## HfMn₂Pt₉ in #123, V_Mn⁰, under manganese-rich conditions
r2SCAN meta-GGA results
ΔEf without atomic relaxation: 2.87 eV
net magnetic moment change Δμ: -5.6 μB

## MgZn7Se8 in F-43m, neutral Zn vacancy, site 4b at 0.5 0.5 0.5, Zn-rich
r2SCAN meta-GGA results
ΔEf without atomic relaxation: 3.96 eV

## Y₂MoO₆ in #142, V_Mo⁰, under molybdenum-rich conditions
r2SCAN meta-GGA results
ΔEf without atomic relaxation: 17.16 eV
net magnetic moment change Δμ: 2 μB

## YMgIn in P-62m, neutral Mg vacancy, Mg-rich
r2SCAN meta-GGA results
ΔEf without atomic relaxation: 1.65 eV

## CdZnSi₂As₄ in #82, V_Cd⁰, under cadmium-rich conditions
r2SCAN meta-GGA results
ΔEf without atomic relaxation: 2.96 eV
net magnetic moment change Δμ: 0.0 μB

## CuGa₃P₂Se₂ in #115, V_Ga⁰, 2f site (0.5, 0.5, 0.26), under Ga-rich conditions
r2SCAN meta-GGA results
ΔEf without atomic relaxation: 3.19 eV

## La₃YO₆ in #206, V_Y⁰, under yttrium-rich conditions
r2SCAN meta-GGA results
ΔEf without atomic relaxation: 15.48 eV
net magnetic moment change Δμ: 1 μB

## β-TeO₃, V_O⁰, under oxygen-rich conditions
r2SCAN meta-GGA results
ΔEf without atomic relaxation: 2.65 eV
net magnetic moment change Δμ: 0.0 μB

## CaWO4 in I41/a, neutral W vacancy, W-rich
r2SCAN meta-GGA results
ΔEf without atomic relaxation: 19.01 eV
net magnetic moment change Δμ: 2 μB

## brannerite-type CuV₂O₆ in #12, v_Cu⁰, under copper-rich conditions
r2SCAN meta-GGA results
ΔEf without atomic relaxation: 5.26 eV
net magnetic moment change Δμ: 0.9 μB

## MgZnSe₂ in #31, V_Zn⁰, under zinc-rich conditions
r2SCAN+rVV10 results
ΔEf without atomic relaxation: 4.26 eV
net magnetic moment change Δμ: 2 μB

## VSe in #194, v_Se⁰, under selenium-rich conditions
r2SCAN meta-GGA results
ΔEf without atomic relaxation: 4.46 eV
net magnetic moment change Δμ: 0.0 μB

## Gd₃Ga₅O₁₂ garnet, V_Ga⁰, 24d (0.38, 0, 0.25), Ga-rich chemical potentials
r2SCAN meta-GGA results
ΔEf without atomic relaxation: 9.97 eV
net magnetic moment change Δμ: 1 μB

## W₃Mo in #225, V_Mo⁰, under molybdenum-rich conditions
r2SCAN meta-GGA results
ΔEf without atomic relaxation: 3.52 eV
net magnetic moment change Δμ: 0.0 μB

## BaCuTeF in #129, V_F⁰, under fluorine-rich conditions
r2SCAN meta-GGA results
ΔEf without atomic relaxation: 6.53 eV
net magnetic moment change Δμ: 1 μB

## Zr₄AgC₃ in #194, V_Ag⁰, under silver-rich conditions
r2SCAN meta-GGA results
ΔEf without atomic relaxation: 1.07 eV
net magnetic moment change Δμ: -1.8 μB